(100) cadmium oxide surface [I4/mcm], 7.6 Å film
functional: DFT-HSE06
IP: 5.54 eV

(100) MgLaSn surface [P4/nmm], 13.8 Å film
functional: optB88-vdW
electron work function: 3.12 eV

FeSn2 [I4/mcm], Nb substituting for Fe, 1 in 8
functional: DFT-HSE06
remark: not the ground state; doubtful: it includes the strain energy of another functional's geometry
substitution energy: -0.66 eV

Cu<sub>4</sub>Ge<sub>2</sub>Te<sub>5</sub>Se [P1]
functional: MACE-MPA-0 (machine-learned potential)
cell volume per atom: 26.9 Å^3/atom

Ca<sub>2</sub>Cu<sub>4</sub>Zn<sub>3</sub>Al [P-4m2], neutral Al antisite on the Cu site (Al<sub>Cu</sub>) (site 3 of 3), 30-atom cell
functional: DFT-r2SCAN
electronic density of states near the Fermi level (within about 0.4 eV): 0.406 states/eV per atom

VPd14Ga [P4/mmm], neutral Pd vacancy (site 3 of 5), 32-atom cell, from the pure elements
functional: DFT-PBEsol
ΔE<sub>f</sub>: 1.82 eV

SnGeSeTe [Cc]
functional: optPBE-vdW
calculated ε(lowest unoccupied) − ε(highest occupied): 0.196 eV

(110) monoclinic aluminum niobate surface [C2/m], 10.7 Å film
functional: rVV10
conduction band minimum below the vacuum level: 3.64 eV

(100) Cs<sub>2</sub>TeCl<sub>4</sub>Br<sub>2</sub> surface [I4/mmm], 3.8 Å film
functional: HISS
conduction band minimum below the vacuum level: 3.21 eV

IrCo<sub>2</sub>Ag [R-3m], Ni on the Co site (Ni<sub>Co</sub>) (next to 9 Co and 3 Ir), 6.25% Ni
functional: DFT (LDA)
electronic density of states near the Fermi level (within about 0.4 eV): 1.017 states/eV per atom
degree of spin polarisation around E<sub>F</sub>: -39.17 %
total magnetization of the cell: 24.38 μB
max. atomic spin moment m<sub>s</sub>: 1.679 μB

(10-10) Sc<sub>2</sub>Co<sub>3</sub>Si surface [P6<sub>3</sub>/mmc], 8.6 Å film
functional: DFT-r2SCAN
electronic density of states near the Fermi level (within about 0.2 eV): 0.878 states/eV per atom
degree of spin polarisation around E<sub>F</sub>: -42.61 %
max. atomic spin moment m<sub>s</sub>: 1.663 μB

(100) WMoC<sub>2</sub> surface [Imm2], 4.3 Å film
functional: DFT-PBEsol
E<sub>surf</sub>: 4.01 J/m2

Sc<sub>3</sub>PtC [Imma], neutral Pt antisite on the Sc site (Pt<sub>Sc</sub>) (15-fold site), 30-atom cell
functional: DFT-HSE06
electronic density of states near the Fermi level (within about 0.4 eV): 0.471 states/eV per atom

YZrP2 [R-3m], neutral Zr interstitial, 28-atom cell
functional: DFT (LDA)
electronic density of states near the Fermi level (within about 0.4 eV): 0.399 states/eV per atom

MgPb3Sn2S6 [P3m1], P substituting for S (site 6 of 6), 1 in 18
functional: DFT-r2SCAN
remark: doubtful: the cells may differ in a second way, such as a distortion that only some of them made, so their differences needn't come from the stated change
substitution energy: 1.99 eV

AgBrCl, neutral missing Ag atom (v<sub>Ag</sub>) in a sheet, 36-atom cell, from the pure elements
functional: DFT-PBEsol
ΔE<sub>f</sub>: 1.38 eV

Be<sub>2</sub>Ge<sub>2</sub>PAs<sub>3</sub> [C2], Sn on the Ge site (Sn<sub>Ge</sub>), 1 in 8
functional: DFT-HSE06
remark: doubtful: it includes the strain energy of another functional's geometry
substitution energy: 0.22 eV

SnGe<sub>6</sub>Si [Cm], neutral missing Ge atom (v<sub>Ge</sub>) (site 1 of 12), 32-atom cell
functional: DFT-HSE06
electronic density of states near the Fermi level (within about 0.4 eV): 0.115 states/eV per atom

Na2CdSnO4 [P2/m], N substituting for O (next to 1 Cd, 3 Na and 2 Sn), 1 in 16
functional: DFT (LDA)
remark: doubtful
calculated widest DOS gap near the Fermi level E<sub>F</sub>: 0.682 eV

indium bismuthide [Cmce]
functional: HSEsol
electronic density of states near the Fermi level (within about 0.4 eV): 0.502 states/eV per atom

GaAlSe3 [Cmc21], sheet, 1 layer
functional: HISS+SOC
calculated min. direct gap: 3.334 eV

(100) LaRuCoB<sub>2</sub> surface [I-4m2], 7.5 Å film
functional: DFT-PBEsol
electronic density of states near the Fermi level (within about 0.2 eV): 0.555 states/eV per atom

(11-20) TaTi<sub>2</sub>O<sub>6</sub> surface [P-31m], 5.0 Å film
functional: DFT-r2SCAN
max. atomic spin moment m<sub>s</sub>: 0.344 μB

Mg<sub>2</sub>ScTaO<sub>6</sub> [R3]
functional: DFT-HSE06
calculated widest DOS gap near the Fermi level E<sub>F</sub>: 6.068 eV
calculated ε(lowest unoccupied) − ε(highest occupied): 6.068 eV

(100) Zr<sub>4</sub>RhGe surface [I422], 13.1 Å film
functional: DFT-r2SCAN
average nearest-neighbor distance ⟨d<sub>NN</sub>⟩: 2.730 Å
film thickness (nucleus to nucleus): 11.48 Å
min. internuclear distance: 2.571 Å

(10-10) barium iridate surface [P6<sub>3</sub>mc], 19.8 Å film
functional: DFT-r2SCAN
average nearest-neighbor distance ⟨d<sub>NN</sub>⟩: 2.177 Å
film thickness (nucleus to nucleus): 18.12 Å
min. internuclear distance: 2.000 Å

La<sub>2</sub>Zn<sub>7</sub>Ga [P-4m2], neutral missing Zn atom (v<sub>Zn</sub>) (site 2 of 5), 30-atom cell, from the pure elements
functional: DFT (LDA)
ΔE<sub>f</sub>: 1.20 eV

(001) Ra<sub>2</sub>AuO<sub>3</sub> surface [Immm], 13.4 Å film
functional: MGGAC
electron work function: 1.29 eV

ScW<sub>2</sub>Fe<sub>9</sub> [R-3m]
functional: v2-sregTM
electronic density of states near the Fermi level (within about 0.4 eV): 1.052 states/eV per atom
degree of spin polarisation around E<sub>F</sub>: -0.89 %
max. atomic spin moment m<sub>s</sub>: 2.031 μB

Ti<sub>4</sub>SnSiN<sub>2</sub> [P-6m2], neutral Si antisite on the Sn site (Si<sub>Sn</sub>), 32-atom cell
functional: optPBE-vdW
electronic density of states near the Fermi level (within about 0.4 eV): 0.577 states/eV per atom

Cu2HgSiSe2Te2 [C2], As substituting for Se, 1 in 8
functional: DFT-HSE06
substitution energy: 1.29 eV

Al<sub>2</sub>Fe<sub>25</sub> [I4/mmm], middle pair
functional: DFT-PBEsol
remark: doubtful: the cells may differ in a second way, such as a distortion that only some of them made, so their differences needn't come from the stated change
pair interaction energy E<sub>int</sub> (negative values indicate attraction): -0.017 eV